Simulation summary

intermetallic Ba3Sr2In4 in P-3m1 | WC | near-Fermi-level density of states (DOS, window half-width ≈ 0.2 eV) 0.669 states/eV per atom
intermetallic ScTi2Co3 (110) surface in P4/mmm, 8.4 Å slab | r2SCAN (remark: doubtful) | near-Fermi-level density of states (DOS, window half-width ≈ 0.2 eV) 0.655 states/eV per atom | spin polarization ratio near the Fermi energy -10.31 % | highest spin moment of any atom 1.254 Bohr magnetons
LaPt in Cmcm, (100) surface, 3.9 Å film | PBEsol (remark: doubtful: the k-mesh, or the interpolation on it, may be too coarse) | near-Fermi-level density of states (DOS, window half-width ≈ 0.2 eV) 0.712 states/eV per atom
intermetallic TiNiAg (110) surface in I4mm, 11.2 Å slab | LDA | near-Fermi-level density of states (DOS, window half-width ≈ 0.2 eV) 0.648 states/eV per atom
intermetallic LaPtAuAl5 (100) surface in Imm2, 8.3 Å slab | TM (remark: doubtful) | near-Fermi-level density of states (DOS, window half-width ≈ 0.2 eV) 0.423 states/eV per atom
YMnC2 in P63/mmc | HSE06 | near-Fermi-level density of states (DOS, window half-width ≈ 0.2 eV) 0.259 states/eV per atom | spin polarization ratio near the Fermi energy -9.37 % | highest spin moment of any atom 3.228 Bohr magnetons
ZrIrP (zirconium iridium phosphide) in Pnma, (100) surface, 13.0 Å slab | optB88-vdW | near-Fermi-level density of states (DOS, window half-width ≈ 0.2 eV) 0.401 states/eV per atom
Ta2NiS4 (tantalum nickel sulfide) in P-3m1, isolated sheet, thickness 1 layer | v2-sregTM | near-Fermi-level density of states (DOS, window half-width ≈ 0.2 eV) 0.433 states/eV per atom | spin polarization ratio near the Fermi energy -4.00 % | highest spin moment of any atom 0.833 Bohr magnetons